crystal	symmetry	system	method	remark	result
WF6 adsorption on the pristine WC(0001) slab with W termination	-	coverage 1.14 per nm², reacted: split into WF4 (on W) and 2 × F (on W), 2 W-F bonds opened	vdW-DF2	the same calculation in r2SCAN+rVV10 missed its lab check; other products may be lower	reactive adsorption energy from the gas (negative if exothermic) -2.71 eV
CH2CH(ads) → CH2(ads) + CH(ads) on Mo/Si-terminated t-MoSi2(110)	-	-	r²SCAN+rVV10//rev-vdW-DF2	not checked against measurements	reaction energy relative to isolated adsorbed species, without coadsorbate interactions -0.96 eV
the reaction SiH2I2* → SiHI2* + H* on Si-terminated Mo3Si(110) precovered with 7.4 Br per nm²	-	1.35 nm² cell	rev-vdW-DF2	this method missed its lab check on clean surfaces' barriers; the layer rearranges into a higher form than its reference, and a lower one may exist; only an estimate, as no saddle converged	activation barrier relative to the adsorbed reactant 0.87 eV
a-In–Ga–Zn–O with cation ratio In:Ga:Zn = 2:3:1	-	O atom (bonded to 3 In and 1 Zn; 2.60 Å from the defect) at an O vacancy (charge +2; the missing O was bonded to 1 In, 2 Ga and 1 Zn; nearest metals In at 2.0 Å, Ga at 2.0 Å, Zn at 2.2 Å, Ga at 2.4 Å and Ga at 3.4 Å)	r2SCAN meta-GGA	not checked against measurements; a learned potential made the glass; includes a lasting rearrangement of the glass; without the cell's charged background, about 0.2 eV higher per unit of positive charge; with the core hole its sign may differ	initial-state chemical shift of the O 1s binding energy from its mean in the defect-free film 0.25 eV; change in the atom's initial-state O 1s binding energy on introducing the defect -0.24 eV
the reaction CH3CHCH2* → CH2CHCH2* + H* on Ni-terminated δ-Ni2Si(100) (axes b < a < c) precovered with 13.4 Si per nm²	-	1.05 nm² cell	rev-vdW-DF2	this method missed its lab check on clean surfaces' barriers; the barrier may be too high, as the path starts above the reactants' lowest state; the surface itself rearranges	apparent activation barrier, referenced to the gas-phase reactant -0.36 eV; difference in gas-referenced transition-state energy between the covered and clean surfaces (covered − clean) 0.34 eV
amorphous Ga-Zn oxide (Ga:Zn = 5:1)	-	O atom (bonded to 3 Ga; 3.38 Å from the defect) at an O vacancy (charge +2; the missing O was bonded to 2 Ga and 1 Zn; nearest metals Zn at 2.1 Å, Ga at 2.4 Å, Ga at 2.6 Å, Ga at 2.9 Å and Ga at 3.2 Å)	LAK on r²SCAN geometries	such values missed their lab check; a learned potential made the glass	¹⁷O quadrupole coupling C_Q (eQV_zz/h) 4.81 MHz
interstitial F at the Si-terminated NiSi2(111)/N-terminated TiN(111) coincidence interface	-	1 solute per 0.88 nm², 7:12 surface unit cell match, twist angle 10.9°, TiN strain -2.8% and -2.8%	r2SCAN meta-GGA	not checked against measurements; an idealized interface, with no sites tried inside the TiN	minimum segregation energy over all sites, referenced to an interstitial site in bulk NiSi2 (negative = attractive) -2.28 eV
h-BN	-	vacancy–Mg defect pair (V_N–Mg_B), at the measured lattice, charge +1, spin 1/2, about Cs symmetry, nucleus: B with 3 N at 1.42 to 1.44 Å, 1.42 Å from the atom with the most spin, mean of 2 alike	HSE06 hybrid DFT	-	boron-11 quadrupole coupling constant (QCC) 3.78 MHz; asymmetry parameter of the electric-field-gradient (EFG) tensor 0.09; Voronoi spin population of the atom 0.001 electrons; integrated s spin density inside the atomic PAW sphere -0.002 electrons; p-projected spin magnetization within the atom's PAW sphere -0.004 electrons
gas-phase dissociation MnCp(CO)2(NCMe) → MnCp(CO)(NCMe) + CO	-	NCMe: acetonitrile	PBE0-D3(BJ)//ωB97X-D3(BJ)	not checked against measurements; the double hybrid and the other functionals disagree; a ground state's spin is unsure	bond dissociation energy at 0 K 1.60 eV
gas-phase oxidative addition TaHCp2 + SiH4 → TaH2(SiH3)Cp2	-	-	ωB97X-D3(BJ)	-	r(Si···H) in the product (cleaved bond) 2.44 Å; Mayer bond order of the broken Si-H bond in the product 0.06; d(Ta–Si) of the new bond in the product 2.58 Å; Ta–Si Mayer bond order in the product (new bond) 0.92; d(Ta–H) of the new bond in the product 1.75 Å; Ta–H Mayer bond order in the product (new bond) 0.86
cubic Mo	Im-3m	Si-N pair (Si on Mo's site and interstitial N), 108 atoms in the defect-free supercell	r2SCAN meta-GGA	-	Si–N distance in the lowest-energy configuration found 1.76 Å
cubic Al8SbAs7	F-43m	Rh on the Al site (Rh_Al), ordered alloy, 16e Wyckoff site, mixed As3Sb1 coordination shell, average bond length 2.49 Å	r2SCAN meta-GGA	this charge state isn't settled	QTAIM charge of the Rh atom with the defect in the 0 charge state -0.19 e
MIM structure with a monoclinic HfO2(010) dielectric and TiN(001) electrodes	-	Ti atom (bonded to 4 N at 2.00 to 2.09 Å, 1 F at 2.27 Å and 1 O at 2.29 Å; bonded to the added F; in the electrode's outer plane) at F on N's site (in the electrode's outer plane) in a stack	r²SCAN ΔSCF	atoms' shifts narrowly missed their lab check; one small model of the interface; the stack has a lower, rebuilt form	defect-induced shift in the Ti 2p binding energy of the same atom -0.18 eV
fluorinated monoclinic HfO2(-111) surface (18.3 F/nm²)	-	Mg atom (bonded to 6 C, and to F of the surface) of intact adsorbed MgCp2, adsorbed at an areal density of 0.76/nm²	r²SCAN ΔSCF on r²SCAN+rVV10 geometries	its lab check passed, but had no case like this; the surface is metastable, as it has a lower form; partly dissociated, with a bond stretched by over 18%; its calibration, in a metal, may not carry over; a bond of the surface opens	binding energy E_b of the magnesium 2p3/2 level with respect to the vacuum level of the surface without adsorbates (calibrated to one measured line) 57.76 eV
a-In–Ga–Zn–O with cation ratio In:Ga:Zn = 1:1:2	-	Ga atom (with a share of the trapped electrons; neighbours O at 1.87, 1.89 and 1.94 Å; nearest metal Zn at 2.34 Å; 2.52 Å from the defect) at interstitial H (charge -1; as a hydroxyl; nearest metals Ga at 2.3 Å, Zn at 2.5 Å, Ga at 2.5 Å, Ga at 2.8 Å and Zn at 3.0 Å)	r²SCAN ΔSCF	not checked against measurements; a learned potential made the glass; metals trap two of the electrons, and in HSE06 such forms are almost never as stable as charge +1; includes a lasting rearrangement of the glass; without the cell's charged background, about 0.2 eV higher per unit of positive charge	core-electron binding energy shift ΔCEBE of Ga 2p from the Ga mean in the defect-free film -0.74 eV
pristine TiN(100)	-	N atom (in C6H14N; bonded to 2 C, and to Ti of the surface) of the adsorbed product of the step SiH3* → SiH2* + H* (earlier: SiH3(NiPr2) dissociates at its bond to NiPr2), adsorbed at an areal density of 0.86/nm²	RPBE ΔSCF on r²SCAN+rVV10 geometries	not checked against measurements; the product may have lower forms	vacuum-referenced N 1s BE shift (adsorbate-free substrate's work function added) from the gas-phase SiH3(NiPr2) value for N with bonds to 2 C and Si -3.37 eV
the aqueous cleavage of the Si-C bond of SiF3-CH2Cl (a cluster model of a low-k film, as made or after a plasma) by F⁻	-	3 further explicit waters, etchant at 1 mol/L, associative path	B3LYP-D4/C-PCM	this method missed its lab check	Gibbs free energy rise ΔG (25 °C, between the two barrier-defining points of ωB97M-V) 128.0 kJ mol⁻¹
alpha-quartz SiO2	-	F–C defect pair (F_O–C_O), total magnetic moment 0 μB for q = +1 and 1 μB for q = 0	HISS	such values missed their lab check	PL FWHM (0 K, electron capture, initial charge +1) 0.68 eV; full width at half maximum of the emission band at 0 K for hole capture at charge 0 0.63 eV
3C-SiC	F-43m	interstitial C, 3C polytype, charge +2, D2d symmetry, local vibrational mode: the highest of 2, mainly a stretch of C-C	r2SCAN meta-GGA	-	wave number within the harmonic approximation 1752 cm^-1; harmonic vibrational wavenumber after ¹²C → ¹³C isotopic substitution of the defect's C 1718 cm^-1; harmonic frequency with one ¹²C atom 1.26 Å from the defect's C replaced by ¹³C 1719 cm^-1
a-In–Ga–Zn–O with cation ratio In:Ga:Zn = 1:2:1	-	O atom (bonded to 1 In, 2 Ga and 1 Zn; 3.51 Å from the defect) at an O vacancy holding one H (charge +1; as H on metal; the missing O was bonded to 1 In and 2 Zn; nearest metals Zn at 1.9 Å, In at 1.9 Å, Zn at 1.9 Å, Ga at 3.5 Å and Ga at 3.7 Å)	HSE06 on r²SCAN geometries	such values missed their lab check; a learned potential made the glass; includes a lasting rearrangement of the glass	¹⁷O quadrupole coupling C_Q (eQV_zz/h) -2.21 MHz
antipolar orthorhombic (Pbca) HfO2 with Sc on 6.25% of the cation sites and compensating vacancies on 1.56% of the O sites	-	clamped to the polar phase's (001) plane at +3% biaxial strain, in its own lowest orientation, one quasi-random Hf30Sc2O63 cell	r2SCAN meta-GGA	not checked against measurements	energy relative to the polar orthorhombic Pca2_1 film -22.9 meV per formula unit
amorphous Al2O3 with 7.2 OH per nm²	-	reaction O-H* + TiCl4 → O-TiCl3* + HCl (first ligand exchange), 1.11 nm² cell	rev-vdW-DF2//r²SCAN+rVV10	not checked against measurements; one patch of a glass that a learned potential made	energy of adsorption before reaction, with negative values for bound states -1.27 eV
NH3* → NH2* + H* on Rh(111) with 1.3 hfac ligands per nm² preadsorbed	-	1.57 nm² cell, hfac: hexafluoroacetylacetonate	RPBE//rev-vdW-DF2	not checked against measurements	reaction energy relative to isolated adsorbed species, without coadsorbate interactions 0.61 eV
a Si dangling bond (backed by three C) with added S near the interface of nitrided SiO2 on the polar faces of 4H-SiC	-	0.7 Å into the 4H-SiC from interface 1, the Si face, (0001), of 4H-SiC against nitrided SiO2	HSE06 hybrid DFT	one site in one model; the site was built around H, so may be tight; a lower structure may be missing; its depth differs with its charge; not checked against measurements	passivation reaction energy (negative if exothermic) exchanging atoms with orthorhombic S8 (Fermi level at mid-gap of 4H-SiC) -0.34 eV; passivation reaction energy (negative if exothermic) from H2S, releasing H2 (Fermi level at mid-gap of 4H-SiC) 0.09 eV
gas-phase dissociation WOCl4(thf)⁺ → WOCl3(thf)⁺ + Cl	-	thf: tetrahydrofuran	ωB97M-V//ωB97X-D3(BJ)	not checked against measurements	energy change on dissociation at 0 K 0.47 eV
amorphous indium zinc oxide with an atomic In:Zn ratio of 5:1	-	O atom (bonded to 3 In and 1 Zn; 2.74 Å from the defect) at interstitial H (charge -1; as a hydroxyl; nearest metals Zn at 2.6 Å, In at 2.6 Å, In at 2.7 Å, In at 2.8 Å and In at 2.8 Å)	r2SCAN meta-GGA	not checked against measurements; a learned potential made the glass; it may ionize in a larger cell; metals trap two of the electrons, and in HSE06 such forms are almost never as stable as charge +1; includes a lasting rearrangement of the glass; without the cell's charged background, about 0.2 eV higher per unit of positive charge; with the core hole its sign may differ	initial-state chemical shift of the O 1s binding energy from its mean in the defect-free film 0.48 eV; change in the atom's initial-state O 1s binding energy on introducing the defect -0.10 eV
wet-chemical oxidation by aqueous ClO⁻ of the Ge-H bond in Ge(GeH3)3-H (cluster model for germanium)	-	oxidation by a one-step mechanism, 1 mol dm⁻³ etchant, 3 explicit water molecules added	PBE0-D3(BJ)/SMD//B3LYP-D4	this method missed its lab check; the change with temperature is unreliable; B3LYP-D4 and ωB97M-V disagree, so the saddle may be misplaced; only the oxidant's O transfer was searched, and its Cl transfer may be much faster; ωB97M-V's barriers for Ge and SiGe are far above those from measured etch rates	lg(k/s⁻¹) per bond from Eyring theory at 80 °C and c(etchant) = 1 mol/L -0.9
β-Si3N4(0001) with 6.0 NH2 and 6.0 NH per nm²	-	etch step (*N)ZrF3 + HCl(g) → *NH + ZrClF3(g) (HCl breaking the last Zr-N back bond; once the site has reacted with 2 HF; Zr in place of the reacting Si atom; the site also has a dative bond to *NH2), 1.50 nm² cell	RPBE//r²SCAN+rVV10	not checked against measurements; a lower adsorbed state, with the proton already passed, may exist	energy change on adsorption of the intact reactant (negative if bound) -0.07 eV
tetragonal Ta4N3	I4/mmm	Ru on the Ta site (Ru_Ta), vacancy-ordered rock-salt structure, lowest-energy inequivalent site	RPBE on r²SCAN geometries	not checked against measurements	solution energy of Ru relative to bulk Ru and bulk Ta 2.20 eV
cubic SrTiO3 (Pm-3m) with Sn on 3.7% of the Ti sites (6.2×10²⁰ cm⁻³)	-	periodic array of neutral dopants, at the undoped r2SCAN lattice, no spin-orbit coupling	LAK on r²SCAN geometries	the same calculation in HSE06 missed its lab check; forms that distort the whole host were lower	theoretical energy gap change due to doping, between the band edges of host character 0.043 eV
diamond cubic Si	Fd-3m	Ga on Si's site next to Se on Si's site, charge 0, spin 1/2, about C3v symmetry, nucleus: Ga with 3 Si at 2.38 Å and 1 Se at 2.63 Å, part of the defect, 4.11 Å from the atom with the most spin	DD-PBE0 on HSE06 geometries	probably depends on the cell's size; the isotropic part lacks core polarization	A_iso(⁶⁹Ga) 7.35 MHz; axial hyperfine coupling constant b of ⁶⁹Ga (with A∥ = a + 2b) 6.03 MHz
amorphous In-Ga-Zn oxide (In:Ga:Zn = 10:1:1)	-	O atom (neighbours In at 2.11 Å (which has 5 O), In at 2.20 Å (6 O), In at 2.24 Å (6 O), In at 2.27 Å (6 O)), defect-free, quenched sample 5, 1 eV broadening, energy scale calibrated to ZnO's measured peak	r²SCAN with half a core hole	such values missed their lab check; a learned potential made the glass	O K-edge onset energy (σ = 0.25 Mb) 531.58 eV; intensity-weighted mean energy of the O K-edge absorption (528–548 eV) 538.42 eV; O K-edge XAS peak position (1st of 2 peaks) 533.3 eV; position of the 2nd of 2 oxygen K-edge absorption peaks 537.6 eV